Simulation summary

According to HSE, Ca2ScPd4Ge3 in P-4m2, no. 115 has a bulk modulus of 93 GPa.
At the PET-MAD-S 1.6 (machine-learned potential) level, YScTe in P4/nmm, no. 129 shows a bulk modulus of 68 GPa.
At the GGA-PBEsol level, CoGeO3 in R32, no. 155 shows a bulk modulus of 214 GPa.
At the MACE-MPA-0 (machine-learned potential) level, CoIrNiSi6 in P3m1, no. 156 shows a bulk modulus of 175 GPa.
At the GGA-PBEsol level, CaYSe2 in P63/mmc, no. 194 shows a bulk modulus of 66 GPa.
According to vdW-DF2, Zr2MnIn in P4/mmm, no. 123 has a bulk modulus of 92 GPa.
At the Stillinger-Weber (force field) level, Cd3HgSSe3 in P3m1 shows a bulk modulus of 56 GPa.
At the MACE-MPA-0+D3(BJ) (machine-learned potential) level, ZrPd2O6 in P-31m shows a bulk modulus of 192 GPa.